DFT results

When a neutral H interstitial in CuTe2Se2 (P-1) (30-atom cell, from the pure elements) is calculated with DFT (r2SCAN), the formation enthalpy is 0.1 eV.

We ran optPBE-vdW on a neutral Ti vacancy (site 1 of 2) in Ti5TaIr2 (P-4m2) (32-atom cell, from the pure elements) (remark: doubtful: it includes the strain energy of another functional's geometry) and found that its formation enthalpy is 2.4 eV.

When a neutral vacancy on the silver sublattice (site 2 of 2) in Ag3 Cu1 I4 (I-42m) (32-atom cell, from the pure elements) is calculated with hybrid DFT (HSE06) (remark: doubtful: it includes the strain energy of another functional's geometry), the formation enthalpy is 1.2 eV.

When a neutral vacancy on the titanium sublattice in Co1 Si2 Ti2 (P4/mbm) (30-atom cell, from the pure elements) is calculated with hybrid DFT (HSE06) (remark: doubtful: it includes the strain energy of another functional's geometry), the formation enthalpy is 3.3 eV.

We ran DFT (PBEsol) on a neutral vacancy on the germanium sublattice in Ge2 Pd1 Ru1 Sr1 (I-4m2) (25-atom cell, from the pure elements) and found that its formation enthalpy is 2.9 eV.

When a neutral vacancy on the iodine sublattice in a sheet of cadmium(II) iodide (36-atom cell, I-rich) is calculated with MACE-MPA-0 (machine-learned potential), the formation enthalpy is 1.6 eV.

We ran rVV10 on a neutral In-on-Sb antisite (site 3 of 5) in InSb5Te9 (P3m1) (45-atom cell, from the pure elements) and found that its formation enthalpy is -0.2 eV.

When a neutral vacancy on the selenium sublattice (site 5 of 5) in Mo4 S1 Se5 Te2 (P1) (24-atom cell, from the pure elements) is calculated with optB86b-vdW (remark: doubtful: it includes the strain energy of another functional's geometry), the formation enthalpy is 3.2 eV.

We ran DFT (r2SCAN) on a neutral fluorine interstitial in rubidium tellurate (I4/mmm) (35-atom cell, from the pure elements) and found that its formation enthalpy is -0.1 eV.

When a neutral K vacancy in KBi2SbO6 (R3) (40-atom cell, from the pure elements) is calculated with DFT (r2SCAN), the formation enthalpy is 3.4 eV.

When a neutral Cs vacancy (5-fold site) in Cs3MnO3 (P1) (28-atom cell, from the pure elements) is calculated with r²SCAN+rVV10 (remark: doubtful: it includes the strain energy of another functional's geometry), the formation enthalpy is 1.5 eV.

We ran rMS-RPBEl on a neutral titanium self-interstitial in Cs2 F6 Na1 Ti1 (Fm-3m) (30-atom cell, from the pure elements) (remark: doubtful: it includes the strain energy of another functional's geometry) and found that its formation enthalpy is 4.8 eV.

We ran hybrid DFT (HSE06) on a neutral aluminum-on-copper antisite defect in Al2 Cu1 Ti3 (P2/m) (24-atom cell, from the pure elements) (remark: doubtful: it includes the strain energy of another functional's geometry) and found that its formation enthalpy is -1.0 eV.

When a neutral Hf vacancy (site 2 of 2) in Hf2CSn (R3m) (28-atom cell, from the pure elements) is calculated with optPBE-vdW (remark: doubtful: it includes the strain energy of another functional's geometry), the formation enthalpy is 3.7 eV.

We ran hybrid DFT (HSE06) on a neutral phosphorus-on-aluminum antisite defect in Al1 In3 P3 Sb1 (Cm) (32-atom cell, from the pure elements) (remark: doubtful: it includes the strain energy of another functional's geometry) and found that its formation enthalpy is 2.7 eV.

We ran SevenNet-0 (machine-learned potential) on a neutral lithium interstitial in Pt2 Se5 Ta2 Te3 (P3m1) (36-atom cell, from the pure elements) (remark: doubtful: it includes the strain energy of another functional's geometry) and found that its formation enthalpy is -1.1 eV.

When a neutral vacancy on the hydrogen sublattice in H2 S2 Sr1 (P-3m1) (45-atom cell, from the pure elements) is calculated with HSE06+D3(BJ) (remark: doubtful: it includes the strain energy of another functional's geometry), the formation enthalpy is 1.8 eV.

We ran DFT (PBEsol) on a neutral vanadium-on-tungsten antisite defect in C4 Ti2 V1 W1 (R-3m) (32-atom cell, from the pure elements) and found that its formation enthalpy is -1.1 eV.

We ran DFT (r2SCAN) on a neutral Fe vacancy in cubic perovskite SrFeO3 (Pm-3m) (35-atom cell, from the pure elements) and found that its formation enthalpy is 5.8 eV.

When a neutral palladium-on-zinc antisite defect in Pd1 Sr2 Zn1 (R3m) (28-atom cell, from the pure elements) is calculated with DFT-LDA (remark: doubtful: it includes the strain energy of another functional's geometry), the formation enthalpy is -0.6 eV.

We ran SevenNet-0 (machine-learned potential) on a neutral lithium interstitial in Pt5 S3 Se6 Te1 (P3m1) (45-atom cell, from the pure elements) (remark: doubtful: it includes the strain energy of another functional's geometry) and found that its formation enthalpy is -1.5 eV.

When a neutral Pt vacancy (site 1 of 5) in TaNbPt14 (P4/mmm) (32-atom cell, from the pure elements) is calculated with DFT (r2SCAN), the formation enthalpy is 0.7 eV.

When a neutral H interstitial in ZnAs2 (I4122) (24-atom cell, Zn-rich) is calculated with DFT (r2SCAN) (remark: doubtful), the formation enthalpy is 1.2 eV.

We ran DFT (r2SCAN) on a neutral carbon interstitial in Ge2 Pt2 Y1 (P4/nmm) (30-atom cell, from the pure elements) (remark: doubtful: it includes the strain energy of another functional's geometry) and found that its formation enthalpy is 2.6 eV.

We ran DFT (PBEsol) on a neutral He interstitial in Ca5Ge3 (I4/mcm) (32-atom cell, Ge-rich) and found that its formation enthalpy is 0.5 eV.

We ran hybrid DFT (HSE06) on a neutral vacancy on the zinc sublattice in Mn1 Se4 Sn1 Zn1 (Imma) (28-atom cell, from the pure elements) (remark: doubtful: it includes the strain energy of another functional's geometry) and found that its formation enthalpy is 2.1 eV.

When a neutral N interstitial in Y4GaN3 (P63/mmc) (48-atom cell, from the pure elements) is calculated with DFT-LDA (remark: doubtful: it includes the strain energy of another functional's geometry), the formation enthalpy is -0.7 eV.

When a neutral vacancy on the oxygen sublattice (site 4 of 4) in O8 Si3 Ti1 (Pmmm) (36-atom cell, from the pure elements) is calculated with DFT (r2SCAN), the formation enthalpy is 5.3 eV.

When a neutral vacancy on the oxygen sublattice in C2 Cd1 Co1 O6 (R-3) (40-atom cell, from the pure elements) is calculated with DFT (r2SCAN), the formation enthalpy is 4.6 eV.

We ran PET-OMat-S+D3(BJ) (machine-learned potential) on a neutral zirconium-on-platinum antisite defect in Pt1 S3 Se1 Zr1 (P3m1) (24-atom cell, from the pure elements) and found that its formation enthalpy is -2.5 eV.

When a neutral vacancy on the zinc sublattice (site 3 of 3) in As3 Cd1 Cs1 Zn3 (Pmm2) (32-atom cell, from the pure elements) is calculated with r²SCAN+rVV10, the formation enthalpy is 1.3 eV.

When a neutral carbon interstitial in Al1 B1 Ni3 Y1 (P6/mmm) (36-atom cell, from the pure elements) is calculated with SevenNet-l3i5 (machine-learned potential), the formation enthalpy is 1.1 eV.